Computed values

Zr₆RuZn₅ (#65)
functional: r²SCAN
C_abs/V of a small sphere in water (400–700 nm): 14 μm²/μm³
C_abs/V of a small sphere in water (700–1350 nm): 4.2 μm²/μm³

Mg₈Pd₂Si (#12)
functional: r²SCAN
C_abs/V of a small sphere in water (400–700 nm): 14 μm²/μm³
C_abs/V of a small sphere in water (700–1350 nm): 4.1 μm²/μm³

LaNb₂Al₄ (#139)
functional: r²SCAN
C_abs/V of a small sphere in water (400–700 nm): 13 μm²/μm³
C_abs/V of a small sphere in water (700–1350 nm): 5.4 μm²/μm³

Sc₂Rh₅SnGe₂ (#127)
functional: r²SCAN
C_abs/V of a small sphere in water (400–700 nm): 14 μm²/μm³
C_abs/V of a small sphere in water (700–1350 nm): 4.6 μm²/μm³

GdOs₂GeSi (#107)
functional: r²SCAN
C_abs/V of a small sphere in water (400–700 nm): 15 μm²/μm³
C_abs/V of a small sphere in water (700–1350 nm): 9.2 μm²/μm³

Pt₅TlP (#123)
functional: r²SCAN
C_abs/V of a small sphere in water (400–700 nm): 13 μm²/μm³
C_abs/V of a small sphere in water (700–1350 nm): 3.5 μm²/μm³

La₂ZnSn (#123)
functional: r²SCAN
C_abs/V of a small sphere in water (400–700 nm): 18 μm²/μm³
C_abs/V of a small sphere in water (700–1350 nm): 4.9 μm²/μm³

Sr5Ag2N (Fmmm)
functional: r2SCAN+rVV10
C_abs/V of a small sphere in water (400–700 nm): 36 μm²/μm³
C_abs/V of a small sphere in water (700–1350 nm): 14 μm²/μm³

Ca2Pt7Al12 (P-6)
functional: r²SCAN
C_abs/V of a small sphere in water (400–700 nm): 19 μm²/μm³
C_abs/V of a small sphere in water (700–1350 nm): 4.4 μm²/μm³

Ni₅SnTe₂ (#139)
functional: r2SCAN+rVV10
C_abs/V of a small sphere in water (400–700 nm): 26 μm²/μm³
C_abs/V of a small sphere in water (700–1350 nm): 4.0 μm²/μm³

Ba₂RhPd₃Bi₄ (#115)
functional: r2SCAN+rVV10
C_abs/V of a small sphere in water (400–700 nm): 25 μm²/μm³
C_abs/V of a small sphere in water (700–1350 nm): 7.7 μm²/μm³

Y₃Pt₂Zn (#123)
functional: r²SCAN
C_abs/V of a small sphere in water (400–700 nm): 26 μm²/μm³
C_abs/V of a small sphere in water (700–1350 nm): 6.5 μm²/μm³

Ta₂IrAu (#123)
functional: r²SCAN
C_abs/V of a small sphere in water (400–700 nm): 14 μm²/μm³
C_abs/V of a small sphere in water (700–1350 nm): 4.9 μm²/μm³

La₃Au₄Zn₄ (#71)
functional: r²SCAN
C_abs/V of a small sphere in water (400–700 nm): 29 μm²/μm³
C_abs/V of a small sphere in water (700–1350 nm): 4.6 μm²/μm³

Rb₃Cu₈Se₆ (#12)
functional: r²SCAN
C_abs/V of a small sphere in water (400–700 nm): 7.5 μm²/μm³
C_abs/V of a small sphere in water (700–1350 nm): 2.9 μm²/μm³

Nd2Ir3Ge5 (Ibam)
functional: r²SCAN
C_abs/V of a small sphere in water (400–700 nm): 12 μm²/μm³
C_abs/V of a small sphere in water (700–1350 nm): 6.5 μm²/μm³